First-principles data

SevenNet-l3i5+D3(BJ) (machine-learned potential) gives trigonal Zn2PCl in #156 an E_form of -0.4 eV per atom.